## barium vanadium trisulfide (BaVS3) in Pm-3m, #221
r²SCAN results
remark: doubtful
magnetic moment per atom: 0.20 μB/atom

## Os4Pd5 in I4/mmm, #139
r²SCAN+rVV10 results
E_form: 0.23 eV/atom